La2MgVO6 in P2_1/c by HSE -> computed bandgap energy 2.79 eV
La2Rh3AgAs4 in P-4m2 by r²SCAN -> interband ε2 averaged over 800–2500 nm 28
CrVTe4 in C2/m by r²SCAN+rVV10 -> abs(CQ) for V 4.94 MHz, highest ν_NQR(V) 0.989 MHz
Y3Te4 in Pbam by r²SCAN+rVV10 -> real relative permittivity (n² − k²) at 633 nm 7.5, imaginary part of the dielectric function at 633 nm 1.3
Sr18La2MgRu9O40 in C2/m by r²SCAN -> Mg–O nearest-neighbor distance 1.94 Å, Ru–O nearest-neighbor distance 1.94 Å, Sr–O nearest-neighbor distance 2.34 Å, La–O nearest-neighbor distance 2.50 Å
trirutile-type Al2TeO6 by r²SCAN -> compression modulus 228 GPa
CaCu3Fe2Sb2O12 in Pn-3 by r²SCAN+U -> total magnetic moment per atom 0.35 μB per atom
AgCuBr6 in P-1 by r²SCAN+rVV10 -> mh* (DOS) 3.2 mₑ, effective DOS Nv (T = 300 K) 1.5e+20 cm^-3, ΔE to next VB (same spin) 0.10 eV
Ag4AuIn in Cmmm by r²SCAN -> Drude plasma frequency 7.95 eV, √⟨v_F²⟩ 12.8 ×10⁵ m/s, electrical resistivity times electron MFP 10.3 ×10⁻¹⁶ Ω m², minimum plasma energy ħω_p 7.45 eV, ωp,max 8.33 eV, product of resistivity and electron mean free path along the most favourable axis 9.36 ×10⁻¹⁶ Ω m²
SrAg2F4 in C2/m by r²SCAN shifted to the HSE06 gap -> index of refraction along c at a wavelength of 589 nm 1.58, n (E ∥ b, λ = 589 nm) 1.60, RI (589 nm, ⊥ bc plane) 1.65
FeAl3 in Cmcm by r²SCAN -> Drude plasma frequency 2.98 eV, √⟨v_F²⟩ 3.74 ×10⁵ m/s, electrical resistivity times electron MFP 21.8 ×10⁻¹⁶ Ω m², minimum plasma energy ħω_p 2.02 eV, ωp,max 3.73 eV, product of resistivity and electron mean free path along the most favourable axis 14.7 ×10⁻¹⁶ Ω m²
Hf3Re2Zn in P4/mmm by r²SCAN -> EFG Vzz (Re) 8.91 ×10²¹ V/m², Re-site field-gradient asymmetry parameter 0.00, abs(CQ) for Re 418 MHz, highest ν_NQR(Re) 125 MHz, EFG Vzz (Zn) -1.27 ×10²¹ V/m², Zn-site field-gradient asymmetry parameter 0.00
Mg7Zn5 in C2/m by r²SCAN -> N(EF) 0.28 per eV per atom
Mn2VF6 in P4_2/mnm by r²SCAN+U -> EFG Vzz (Mn) 2.63 ×10²¹ V/m², Mn-site field-gradient asymmetry parameter 0.23, abs(CQ) for Mn 21.0 MHz, highest ν_NQR(Mn) 6.24 MHz, EFG Vzz (V) 1.31 ×10²¹ V/m², V-site field-gradient asymmetry parameter 0.59
C30H40Br2O2S2 in P-1 by r²SCAN+rVV10 -> V/N 9.2 A^3/atom
In8Sn in I4/mmm by r²SCAN -> ε2 at 3 eV excluding the intraband (Drude) term 5.0, ε2 at 5 eV excluding the intraband (Drude) term 1.0